DFT results

r2SCAN ΔSCF on r2SCAN+rVV10 geometries run on clean Si(100)-p(2×2) with buckled dimers, Ge atom (in Cl2Ge; bonded to 2 Cl, and to Si of the surface) of reacted GeCl4 (split into Cl2Ge (on Si) and 2 × Cl (on Si)), adsorbed at a surface density of 0.85 × 10¹⁴ per cm² (remark: not checked against measurements; a 3p hole stands in for the 3d one; other products may be lower; less sure, as electrons probably drifted into a level that the hole pulls down) finished: Ge 3d5/2 CLS relative to Ge coordinated to 4 Cl in an isolated GeCl₄ molecule = -3.72 eV, final-state contribution to the Ge 3d5/2 core-level shift relative to Ge bonded to 4 Cl in gas-phase GeCl₄ = -2.39 eV
RPBE ΔSCF on r2SCAN+rVV10 geometries run on Ru(0001)-(2×2) with 0.25 ML of O in hcp sites, Ge atom (in GeH3; bonded to 3 H, and to 3 Ru of the surface) of reacted GeH4 (split into GeH3 (on Ru) and H (on Ru)), adsorbed at a surface density of 0.99 × 10¹⁴ per cm² (remark: not checked against measurements; a 3p hole stands in for the 3d one; other products may be lower) finished: Ge 3d5/2 binding energy shift relative to Ge bonded to 4 H in gas-phase GeH₄, with the work function of the adsorbate-free surface added = -2.51 eV
PBEsol ΔSCF on r2SCAN+rVV10 geometries run on pristine (010) facet of Pnma NiSi (smallest lattice constant b), Ge atom (in GeH3; bonded to 3 H, and to Si and 2 Ni of the surface) of reacted GeH4 (split into GeH3 (on Ni and Si) and H (on Si)), adsorbed at a surface density of 0.89 × 10¹⁴ per cm² (remark: not checked against measurements; the thin slab distorts; the surface is metastable, as it has a lower form; a 3p hole stands in for the 3d one; other products may be lower) finished: Ge 3d5/2 binding energy shift relative to Ge bonded to 4 H in gas-phase GeH₄, with the work function of the adsorbate-free surface added = -2.31 eV
RPBE ΔSCF on r2SCAN+rVV10 geometries run on adsorbate-free Ir (111) facet, Ge atom (in Cl3Ge; bonded to 3 Cl, and to Ir of the surface) of reacted GeCl4 (split into Cl3Ge (on Ir) and Cl (on Ir)), adsorbed at a surface density of 0.98 × 10¹⁴ per cm² (remark: not checked against measurements; a 3p hole stands in for the 3d one; other products may be lower) finished: Ge 3d5/2 binding energy shift relative to Ge bonded to 4 Cl in gas-phase GeCl₄, with the work function of the adsorbate-free surface added = -3.38 eV
RPBE ΔSCF on r2SCAN+rVV10 geometries run on bare Cu(111), Ge atom (bonded to 3 Cu of the surface) of reacted GeH2 (split into Ge (on Cu) and 2 × H (on Cu)), coverage 1.14 per nm² (remark: not checked against measurements; a 3p hole stands in for the 3d one; other products may be lower) finished: Ge 3d5/2 binding energy shift relative to Ge bonded to 2 H in gas-phase GeH₂, with the work function of the adsorbate-free surface added = -4.46 eV
r2SCAN ΔSCF on r2SCAN+rVV10 geometries run on OH-terminated α-cristobalite SiO₂(101) bearing 4.9 single Si–OH groups per square nanometer, Ge atom (in C6H20GeHfN3O3; bonded to 3 O, and to O of the surface) of the adsorbed product of the step Ge-O-H* + Hf(NMe2)4 → Ge-O-Hf(NMe2)3* + HNMe2 (earlier: GeCl4 binds at O-H and loses Cl as HCl, then H2O replaces the grafted group's Cl with OH, releasing HCl (three times)), adsorbed at a surface density of 0.61 × 10¹⁴ per cm² (remark: not checked against measurements; a 3p hole stands in for the 3d one; the product may have lower forms) finished: Ge 3d5/2 CLS relative to Ge coordinated to 4 Cl in an isolated GeCl₄ molecule = -2.15 eV, Ge 3d5/2 XPS shift due to initial-state effects, relative to Ge with 4 bonded Cl neighbors in GeCl₄ vapor = -1.75 eV, final-state contribution to the Ge 3d5/2 core-level shift relative to Ge bonded to 4 Cl in gas-phase GeCl₄ = -0.40 eV
r2SCAN ΔSCF on r2SCAN+rVV10 geometries run on clean Ge(100)-p(2×2) with buckled dimers, Ge atom (in GeH3; bonded to 3 H, and to Ge of the surface) of reacted GeH4 (split into GeH3 (on Ge) and H (on Ge)), adsorbed at a surface density of 0.78 × 10¹⁴ per cm² (remark: not checked against measurements; a 3p hole stands in for the 3d one; other products may be lower) finished: Ge 3d5/2 CLS relative to Ge coordinated to 4 H in an isolated GeH₄ molecule = -2.03 eV, Ge 3d5/2 XPS shift due to initial-state effects, relative to Ge with 4 bonded H neighbors in GeH₄ vapor = 0.53 eV, final-state contribution to the Ge 3d5/2 core-level shift relative to Ge bonded to 4 H in gas-phase GeH₄ = -2.56 eV
r2SCAN ΔSCF on r2SCAN+rVV10 geometries run on bare, unpassivated (0001) surface of the α polymorph of Al₂O₃, Ge atom (in Cl3Ge; bonded to 3 Cl, and to O of the surface) of reacted GeCl4 (split into Cl3Ge (on Al and O) and Cl (on Al)), adsorbed at a surface density of 0.73 × 10¹⁴ per cm² (remark: not checked against measurements; a 3p hole stands in for the 3d one; other products may be lower; less sure, as electrons probably drifted into a level that the hole pulls down) finished: Ge 3d5/2 CLS relative to Ge coordinated to 4 Cl in an isolated GeCl₄ molecule = -1.31 eV, final-state contribution to the Ge 3d5/2 core-level shift relative to Ge bonded to 4 Cl in gas-phase GeCl₄ = -1.05 eV
PBEsol ΔSCF on r2SCAN+rVV10 geometries run on bare NiAl(110), Ge atom (in Cl3Ge; bonded to 3 Cl, and to Ni of the surface) of reacted GeCl4 (split into Cl3Ge (on Al and Ni) and Cl (on Al and Ni)), coverage 1.08 per nm² (remark: not checked against measurements; a 3p hole stands in for the 3d one; other products may be lower) finished: Ge 3d5/2 binding energy shift relative to Ge bonded to 4 Cl in gas-phase GeCl₄, with the work function of the adsorbate-free surface added = -3.96 eV
PBEsol ΔSCF on r2SCAN+rVV10 geometries run on clean (001) face of TiSi₂ in the C54 structure, Ge atom (bonded to 4 H, and to 2 Si and 2 Ti of the surface) of intact adsorbed GeH4, adsorbed at a surface density of 0.64 × 10¹⁴ per cm² (remark: not checked against measurements; the thin slab distorts; the surface is metastable, as it has a lower form; partly dissociated, with a bond stretched by over 18%; a 3p hole stands in for the 3d one; at best metastable, as a reacted form is lower) finished: Ge 3d5/2 binding energy shift relative to Ge bonded to 4 H in gas-phase GeH₄, with the work function of the adsorbate-free surface added = -3.10 eV
PBEsol ΔSCF on r2SCAN+rVV10 geometries run on adsorbate-free Rh (111) facet, Ge atom (in GeH; bonded to H, and to 3 Rh of the surface) of reacted GeH4 (split into GeH (on Rh) and 3 × H (on Rh)), adsorbed at a surface density of 1.01 × 10¹⁴ per cm² (remark: not checked against measurements; a 3p hole stands in for the 3d one; other products may be lower) finished: Ge 3d5/2 binding energy shift relative to Ge bonded to 4 H in gas-phase GeH₄, with the work function of the adsorbate-free surface added = -2.54 eV